Simulation summary

amorphous Si3N4 film surface with NH2 and NH site densities of 4.3 and 4.3 nm⁻², respectively, reaction [C4H10O3Si]H* + MoO2Cl2 → [C4H10O3Si]MoO2Cl* + HCl at a full inhibitor layer of butyltrihydroxysilane (bound by Si(nBu)(OH)3 + NH2* → SiC4H11O3* + NH3; 3.4 per nm²), lateral cell area: 1.16 nm²; rev-vdW-DF2//r2SCAN+rVV10 (remark: not checked against measurements; its edge-sharing tetrahedra may be unusually reactive; one patch of a glass that a learned potential made; the separated products may be too high; the slab has a lower form); ΔE, separated reactants → separated products: 0.18 eV
clean Mo(110), reaction MoOCl4 → MoOCl3* + Cl* at a full inhibitor layer of acetylacetone (enol) (bound by Hacac → C5H7O2* + ½ H2; 3.3 per nm²), lateral cell area: 1.54 nm²; rev-vdW-DF2//r2SCAN+rVV10 (remark: not checked against measurements; a product has no bond to the surface, and might desorb); final-state energy with products adsorbed, relative to reactants at infinite separation: -1.33 eV
amorphous SiO2 with 4.1 OH per nm², reaction [C4H12NSi]* + Mo(CO)6 → [C4H12NSi]Mo(CO)5* + CO at a full inhibitor layer of bis(dimethylamino)dimethylsilane (bound by SiMe2(NMe2)2 + H* → SiC4H12N* + C2H7N; 2.1 per nm²), less one molecule per cell,, 1.45 nm² cell; optB88-vdW//r2SCAN+rVV10 (remark: not checked against measurements; one patch of a glass that a learned potential made; the reference layer relaxed to a lower form; the slab has a lower form); final-state energy with products adsorbed, relative to reactants at infinite separation: 0.18 eV; ΔE, separated reactants → separated products: 0.43 eV
step Al(CH3)2Cl(ad) + [Co(tmeda)Cl2](ad) → Al(CH3)2Cl2(ad) + [Co(tmeda)Cl](ad) at the Al/Co-terminated (110) face of CoAl, tmeda: tetramethylethylenediamine; optB88-vdW//rev-vdW-DF2 (remark: this method puts whole depositions too far uphill; a bond is so stretched that an adsorbate may be little more than its pieces; a pose with a barely broken bond is lower); ΔE_rxn (species adsorbed separately): -1.01 eV
the reaction Al(CH3CH(CH2)CH3)3* + Ni(tmeda)Cl2* → Al(CH3CH(CH2)CH3)3Cl* + Ni(tmeda)Cl* on Al/Ni-terminated NiAl(110), tmeda: tetramethylethylenediamine; rev-vdW-DF2 (remark: this method puts whole depositions too far uphill); ΔE_rxn (species adsorbed separately): -0.91 eV
dissociation of adsorbed CH3F into CH3* and F* on Al-terminated Al3Ti(110); optB88-vdW//rev-vdW-DF2 (remark: not checked against measurements); ΔE_rxn (species adsorbed separately): -1.94 eV
bond scission of adsorbed CCCCC that gives CCC* and C2* on the Si-terminated (110) surface of Mo3Si; RPBE//rev-vdW-DF2 (remark: not checked against measurements); ΔE_rxn (species adsorbed separately): 0.54 eV
amorphous Al2O3 with 7.2 OH per nm², reaction Mo(CO)6 → Mo(CO)5* + CO at a full inhibitor layer of (dimethylamino)dimethyl(octyl)silane (bound by SiMe2(nOct)(NMe2) + H* → SiC10H23* + C2H7N; 2.7 per nm²), less one molecule per cell,, 1.11 nm² cell; rev-vdW-DF2//r2SCAN+rVV10 (remark: not checked against measurements; one patch of a glass that a learned potential made; the separated products may be too high; the slab has a lower form); ΔE, separated reactants → separated products: 1.13 eV
reaction MoH2Cp2* → MoHCp2* + H* on Si-terminated tetragonal MoSi2(112); RPBE//rev-vdW-DF2 (remark: this method puts whole depositions too far uphill); ΔE_rxn (species adsorbed separately): -0.46 eV
SiHBr2(a) → SiBr2(a) + H(a) step on the C49-TiSi2(021) slab terminated by Si (bulk cell with a < c < b); rev-vdW-DF2 (remark: not checked against measurements); ΔE_rxn (species adsorbed separately): -0.24 eV
dimerized Si(100)-(2×1) with one terminal Si-F bond per dimer atom, etch step (*Si)SnF3 + F2(g) → *SiF + SnF4(g) (F2 breaking the last Sn-Si back bond; once the site has reacted with 2 F2; Sn in place of the reacting Si atom), periodic slab with a lateral area of 1.18 nm²; RPBE//r2SCAN+rVV10 (remark: not checked against measurements; may include the relief of strain in an etched pit); E(separated products) − E(separated reactants): -6.12 eV
dissociation of adsorbed CH3CHCH2 into adsorbed CH3CHCH and H on Rh(111); rev-vdW-DF2 (remark: not checked against measurements); ΔE_rxn (species adsorbed separately): -0.14 eV
loss of iodine from SiI3OC(CH3)(CHC(CH3)(O))* to form SiI2OC(CH3)(CHC(CH3)(O))* and I* on the RuSi(110) facet (CsCl-type, Ru/Si-terminated); rev-vdW-DF2 (remark: not checked against measurements; a lower, chelated state may have been missed); ΔE_rxn (species adsorbed separately): -1.85 eV
clean Pt(111), reaction HfCl4 → HfCl3* + Cl* at a full inhibitor layer of acetic acid (bound by AcOH → C2H3O2* + ½ H2; 7.2 per nm²), less one molecule per cell,, lateral cell area: 1.67 nm²; r2SCAN+rVV10 (remark: not checked against measurements; includes a rearrangement of the surface; the inhibitors move aside, over an unknown barrier); final-state energy with products adsorbed, relative to reactants at infinite separation: -1.55 eV
Ru–ring bond cleavage in adsorbed Ru(cyclo[CCHCHCHCH]) on Ru(0001), giving Ru* and cyclo[CCHCHCHCH]*; r2SCAN+rVV10//rev-vdW-DF2 (remark: this method puts whole depositions too far uphill); ΔE_rxn (species adsorbed separately): 0.51 eV
Ir(CH3C(O)CC(CH3)O)(CO)2(ads) → Ir(CO)2(ads) + CH3C(O)CC(CH3)O(ads) on Ir(211); optB88-vdW//rev-vdW-DF2 (remark: this method puts whole depositions too far uphill); ΔE_rxn (species adsorbed separately): -0.62 eV
dissociation of adsorbed CH3NH into adsorbed CH3N and H on Co(0001); rev-vdW-DF2 (remark: not checked against measurements); ΔE_rxn (species adsorbed separately): -0.68 eV
WO2Cl2(a) + Si(a) → WO2Cl(a) + SiCl(a) on tetragonal WSi2(112) (Si-terminated); r2SCAN+rVV10//rev-vdW-DF2 (remark: this method puts whole depositions too far uphill); ΔE_rxn (species adsorbed separately): -0.47 eV
bond scission in SiCl2I* yielding SiCl2* + I* on Si-terminated TiSi(210) (axes chosen so that b < c < a); optB88-vdW//rev-vdW-DF2 (remark: not checked against measurements); ΔE_rxn (species adsorbed separately): -0.04 eV
dissociation of adsorbed Al(CH3)Cl into adsorbed Al(CH3) and Cl on Cu(111); rev-vdW-DF2 (remark: this method puts whole depositions too far uphill); ΔE_rxn (species adsorbed separately): 0.21 eV
decomposition of adsorbed Al(N(CH3)2)F2 to surface-bound Al(N(CH3)2)F and one F adatom on the Al-terminated (100) surface of RuAl; rev-vdW-DF2 (remark: this method puts whole depositions too far uphill); ΔE_rxn (species adsorbed separately): 0.69 eV
surface reaction cyclo[C(CH2CH3)(SiCl2)CHCHCHCH](ads) → cyclo[C(CH2CH3)(SiCl)CHCHCHCH](ads) + Cl(ads) on IrSi(011) (Si termination, b < a < c setting); rev-vdW-DF2 (remark: not checked against measurements); ΔE_rxn (species adsorbed separately): -0.03 eV
a-MoO3 surface (4.1 OH nm⁻²) representing the native oxide of molybdenum, reaction O-H* + Ru(acac)2(CO)2 → O-Ru(acac)(CO)2* + Hacac (Ru(acac)2(CO)2 = bis(acetylacetonato)dicarbonylruthenium), lateral cell area: 1.46 nm²; rev-vdW-DF2//r2SCAN+rVV10 (remark: not checked against measurements; one patch of a glass that a learned potential made); ΔE, separated reactants → separated products: -0.52 eV
reaction NH3* + Br* → NH2* + HBr* on the Al/Sc-terminated Al3Sc(111) surface; rev-vdW-DF2 (remark: not checked against measurements); ΔE_rxn (species adsorbed separately): 1.46 eV
amorphous HfO2 (6.7 OH/nm²) after the reaction Ru(dmbd)(CO)3 → Ru(dmbd)(CO)2* + CO, reaction Ru(dmbd)(CO)2* + H2 → Ru(dmbd)(CO)(H2)* + CO, lateral cell area: 1.19 nm²; optB88-vdW//r2SCAN+rVV10 (remark: not checked against measurements; one patch of a glass that a learned potential made; the precursor's own reaction is doubtful); final-state energy with products adsorbed, relative to reactants at infinite separation: 1.16 eV; ΔE, separated reactants → separated products: 1.42 eV; desorption energy of the gaseous by-product: 0.26 eV
reaction Ti(Cp)* → Ti* + (Cp)* on N/Ti-terminated TiN(100); r2SCAN+rVV10//rev-vdW-DF2 (remark: this method puts whole depositions too far uphill); ΔE_rxn (species adsorbed separately): 2.02 eV
amorphous SiBCN containing 8 atomic percent hydrogen (modeled as Si28B24N54C8H10), reaction Si-C + NH3 → Si-NH2 + H-C of one molecule with one Si-C bond, at one 1.77 Å bond picked for a low transition state and for a low product, with the attacked Si bonded to 2 N and 1 C, and the leaving C to 1 B and 2 Si at angles of 110° and 117° to the bond; PBE0-D3(BJ) on r2SCAN+rVV10 geometries (remark: the same calculation in r2SCAN+rVV10 missed its lab check on reaction energies; the glass is a bond-switching model; other bonds change too; this glass's gap and easiest reactions may be those of defects; the attacked bond doesn't fully break); energy change on reaction, starting from the free gas and the gas-free glass (negative when favoured): -2.65 eV
otherwise unpassivated GaN(10-10) surface, reaction CH3* + H* → CH4(g) (recombinative desorption) at two bonded surface atoms (Al-CH3 and N-H), 1.32 nm² slab cell; HSE06-D3(BJ)//r2SCAN+rVV10 (remark: not checked against measurements); overall reaction energy, products separated: 1.67 eV
clean W(110), reaction Mo(cht)(CO)3 → Mo(cht)(CO)2* + CO* (Mo(cht)(CO)3 = tricarbonyl(cycloheptatriene)molybdenum) at a full inhibitor layer of acetic acid (bound by AcOH → C2H3O2* + ½ H2; 7.4 per nm²), less one molecule per cell,, lateral cell area: 1.48 nm²; rev-vdW-DF2//r2SCAN+rVV10 (remark: not checked against measurements); final-state energy with products adsorbed, relative to reactants at infinite separation: -0.35 eV
bare rutile-phase TiO2(110) slab, etch step *OH + *OH → *O + H2O(g) (H2O forming from OH and a neighbouring OH; once the site has reacted with 2 HBr), lateral cell area of 1.15 nm²; RPBE//r2SCAN+rVV10 (remark: not checked against measurements; sensitive to the slab's thickness; the initial surface may have a lower form); ΔE_rxn including desorption of the products: 1.03 eV; ΔE_r for forming the adsorbed products, before they desorb: 0.28 eV
hydroxylated ZrO2(-111) in the monoclinic phase, with 4.5 bridging OH/nm², reaction butanal → C4H8O* (in which its C bonds to the surface's O), lateral cell area: 1.33 nm²; rev-vdW-DF2//r2SCAN+rVV10 (remark: not checked against measurements); final-state energy with products adsorbed, relative to reactants at infinite separation: -1.22 eV
Cl-terminated Ge(001)-(2×1) except at the reaction site, reaction SiCl2(g) → SiCl2* (addition to dangling bonds; the Si atom bridges the two sites) at the two atoms of one dimer (bare Ge and bare Ge), 2.56 nm² slab cell; RPBE//r2SCAN+rVV10 (remark: not checked against measurements); E_rxn (product vs. separated reactants): -0.82 eV